| crystal | symmetry | theory | remark | calculated band gap [eV] |
|---|---|---|---|---|
| orthorhombic VAg<sub>2</sub> | Immm | HISS | not the ground state; doubtful | 0.00 |